First-principles data

periclase (magnesium monoxide), Bi_Mg defect by DD-RSH-CAM => distance from the Bi atom to its nearest neighbour, O (charge -2) 2.19 Å, displacement of the Bi atom from the lattice site (charge -2) 0.55 Å